* Sc2Se2S [C2/m, monoclinic]: DFT-r2SCAN electronic part of the relative permittivity at the r²SCAN level 8.11